Simulation summary

Task: estimate the DFT-PBEsol result for TiPdSi (P$\bar{6}$2m, No. 189).
Answer: bulk modulus 182 GPa

Task: estimate the LAK result for InAl$_{3}$N$_{2}$P$_{2}$ (P3m1, No. 156).
Answer: volume 16.8 Å³/atom

Task: estimate the B1WC result for YBO$_{2}$Se (Cmc2$_{1}$, No. 36).
Answer: computed smallest direct gap 3.877 eV

Q: What does DFT-HSE06 give for ordered Mg$_{0.5}$Zn$_{0.5}$Pd (Fm$\bar{3}$m, No. 225)?
A: The volume is 14.9 Å³/atom.

Q: What does r²SCAN+rVV10 give for CsCl-type LaIn (Pm$\bar{3}$m, No. 221)?
A: The formation energy is -0.65 eV/atom.

Task: estimate the HSE06+D3(BJ) result for C$_{28}$H$_{30}$O$_{2}$S$_{2}$ (P$\bar{1}$, No. 2) (at 3 GPa) (remark: doubtful: the cell isn't fully relaxed).
Answer: lowest optical phonon at the zone centre (negative if imaginary) 49.45 cm⁻¹

Q: What does r²SCAN+SOC give for CrMn3 (Pm-3m)?
A: The density of states within about 0.2 eV of the Fermi level is 1.163 states/eV per atom.

Q: What does DFT (LDA) give for Cd3Mg2Te5 (R3m) (+2.4% biaxial strain in the (0001) plane)?
A: The electron effective mass is 0.08 m_e.

Q: What does HLE16 give for IrSeSO$_{8}$ (Cm, No. 8)?
A: The reflectance at 589 nm is 13.92 %, the refractive index at 589 nm is 2.151, the extinction coefficient at 589 nm is 0.257, the refractive index at 193 nm is 1.708 and the extinction coefficient at 193 nm is 0.825.

Q: What does HLE17 give for Mg$_{5}$ZnSe$_{3}$Te$_{3}$ (P3m1, No. 156) (+0.75% biaxial strain in the (11-20) plane)?
A: The electron effective mass is 0.23 m_e.

Q: What does SevenNet-0 (machine-learned potential) give for NbW7 (P4/mmm)?
A: The volume is 16.4 Å³/atom.

Task: estimate the DFT-PBEsol result for NiAs-type molybdenum mononitride (at 1.5 GPa).
Answer: density of states within about 0.2 eV of the Fermi level 0.459 states/eV per atom and mean Fermi velocity 7.044 10⁵ m/s

Q: What does DFT-r2SCAN give for Al4N2AsSb (P3m1) (at 10 GPa)?
A: The volume is 14.5 Å³/atom.

Q: What does DFT-HSE06 give for Al$_{2}$Ti$_{2}$O$_{7}$ (C2/m, No. 12)?
A: The computed band gap is 4.61 eV.

Task: estimate the DFT-HSE06 result for MgCd3Hf4N8 (C2) (on the lattice of MgZn3Hf4N8) (remark: doubtful: two programs disagree under PBEsol).
Answer: computed band gap 3.14 eV

Q: What does DFT-r2SCAN give for MgIn$_{4}$Sb$_{4}$S (R3m, No. 160)?
A: The formation energy is -0.43 eV/atom.

Q: What does DFT-r2SCAN give for Bi2SO6 (Cmce)?
A: The density is 8.519 g/cm³, the mean distance to the nearest neighbour is 1.931 Å, the lattice constant a is 5.276 Å, the lattice constant b is 15.20 Å, the lattice constant c is 5.310 Å and the mean distance from the S site to its 6 nearest neighbours is 1.792 Å.

Task: estimate the MACE-MPA-0 (machine-learned potential) result for RuCo$_{6}$Ag$_{3}$ (P3m1, No. 156) (+1.2% uniaxial strain along [1-100]).
Answer: energy relative to the unstrained cell 1.253 meV/atom and uniaxial stress, positive in tension 2.453 GPa

Task: estimate the DFT-PBEsol result for Co$_{2}$NiPtAl$_{4}$ (Pmm2, No. 25).
Answer: bulk modulus 185 GPa

Task: estimate the rVV10 result for Fe$_{7}$Ni$_{2}$ (P$\bar{3}$m1, No. 164) (+2.4% biaxial strain in the (0001) plane).
Answer: density of states within about 0.2 eV of the Fermi level 1.123 states/eV per atom, spin polarisation near the Fermi level -67.66 %, largest spin moment on one atom 2.737 μB, magnetocrystalline anisotropy (positive for an easy axis) -0.023 meV/atom, magnetocrystalline anisotropy per volume (positive for an easy axis) -0.307 MJ/m³ and orbital moment of the most magnetic element 0.061 μB

Task: estimate the DFT-PBEsol result for Ta$_{2}$Pd$_{4}$Cu$_{3}$ (C2/m, No. 12).
Answer: formation energy -0.30 eV/atom

Task: estimate the EAM (force field) result for FeCo3 (P63/mmc) (remark: without LO-TO splitting).
Answer: highest zone-center phonon 310 cm-1

Task: estimate the revTPSS result for Sc$_{3}$As$_{2}$Se (P6$_{3}$/mmc, No. 194).
Answer: density of states within about 0.4 eV of the Fermi level 0.311 states/eV per atom

Task: estimate the EAM (force field) result for PtPd$_{5}$ (P$\bar{6}$2m, No. 189).
Answer: elastic constant C44 40.28 GPa, Poisson's ratio (Hill average) 0.366, longitudinal speed of sound in a polycrystal 4.423 km/s, transverse speed of sound in a polycrystal 2.031 km/s and elastic Debye temperature 277.9 K

Q: What does DFT-HSE06 give for Bi$_{2}$AsTe (R$\bar{3}$m, No. 166)?
A: The formation energy is 0.00 eV/atom.

Q: What does DFT-PBEsol give for ordered InP$_{0.2}$Sb$_{0.8}$ (R3m, No. 160)?
A: The density of states within about 0.2 eV of the Fermi level is 0.047 states/eV per atom.

Task: estimate the WC result for cubic perovskite BaMoO$_{3}$.
Answer: volume 13.0 Å³/atom

Task: estimate the DFT-r2SCAN result for In$_{4}$Pd$_{6}$SnPb (C2/m, No. 12) (+1% biaxial strain in the (100) plane).
Answer: longest distance from Pd to its first shell of neighbours 3.614 Å and strain normal to the (100) plane -1.062 %

Task: estimate the DFT-PBEsol result for PtNi (R$\bar{3}$m, No. 166) (spins alternating (11-20) planes).
Answer: volume 12.9 Å³/atom

Q: What does DFT-PBEsol give for magnesium antimonate (P$\bar{4}$2$_{1}$m, No. 113) (remark: doubtful: the gap is so narrow that the bands may be inverted)?
A: The electron effective mass is 0.19 m_e.

Task: estimate the DFT-HSE06 result for Ca$_{8}$Pd (Fm$\bar{3}$m, No. 225).
Answer: lowest optical phonon at the zone centre (negative if imaginary) 64.57 cm⁻¹

Q: What does DFT-PBEsol give for Pd9InSn2 (P4/mmm)?
A: The formation energy is -0.51 eV/atom.